## Sn2SSeTe2 [C2]
GGA-PBEsol results
electron effective mass m*: 0.08 m_0

## orthorhombic In₂GaAlAs₄ [Pmm2, #25]
LDA results
formation energy from the elements: -0.29 eV/atom

## orthorhombic Ga₃BP₃As [Amm2, #38]
PET-OMat-S (machine-learned potential) results
elastic Debye temperature θD: 440.1 K

## MoPt2-type VPt₂
MEAM (force field) results
remark: without LO-TO splitting
highest phonon wavenumber at q = 0 (without LO–TO splitting): 271 1/cm

## tetragonal MgBeGe₂As₄ [I4̄, #82]
PET-OMAD-S (machine-learned potential) results
formation energy from the elements: -0.16 eV/atom

## rhombohedral Ti₂Ru₃P₂ [R3m, #160]
r²SCAN+SOC results
formation energy from the elements: -0.80 eV/atom

## monoclinic Ga₃In₂P₄Sb [Cm, #8]
GGA-PBEsol results
remark: without LO-TO splitting
highest phonon wavenumber at q = 0 (without LO–TO splitting): 359 1/cm

## hexagonal NaAgS [P6₃/mmc, #194]
r²SCAN results
electron effective mass m*: 0.09 m_0

## trigonal Al₄AsP₃ [P3m1, #156]
GW (G0W0@PBEsol) results
calculated energy band gap: 2.36 eV

## rhombohedral SrCoF₆ [R3̄m, #166], ε_[11̄00] = +2.25%, uniaxial
PET-OMat-S (machine-learned potential) results
energy relative to the unstrained structure: 0.438 meV per atom
applied uniaxial stress (σ > 0 for tension): 0.402 GPa

## orthorhombic ScAlB₄ [Pmmm, #47]
SCAN results
density of states within about 0.4 eV of the Fermi energy: 0.201 states/eV per atom

## Ca2PtH4 [I4/mmm]
r²SCAN results
remark: doubtful
static k value: 22.2

## orthorhombic Ca₄Ag₃AuAs₄ [Imm2, #44]
r²SCAN results
mass per unit volume: 6.071 g/cm³
nearest-neighbor distance averaged over all atoms: 2.777 Å
unit cell dimension a: 4.450 Å
b: 15.67 Å
c-axis length: 7.695 Å
average nearest-neighbor distance at the 3-coordinate As site: 2.567 Å

## rhombohedral BaPdCdGa [R3m, #160]
HSE results
elastic Debye temperature θD: 183.1 K

## cubic Cs₄KRb₃Te₄ [P4̄3m, #215]
evGW@r²SCAN results
calculated energy band gap: 3.67 eV

## BaScP [P4/nmm]
r²SCAN results
unit cell dimension a: 4.265 Å
c-axis length: 10.65 Å
mass per unit volume: 3.656 g/cm³
nearest-neighbor distance averaged over all atoms: 2.922 Å
average distance from P to its 4 nearest neighbors: 2.684 Å